Formula & Symmetry & System & Method & AIMD crystal volume at 1500 K [Å3/atom] \\
\hline
Ti$_2$TaSi$_2$ & P4/mbm, no. 127 & temperature: 1500, phases: crystal & r2SCAN meta-GGA & 15.82 \\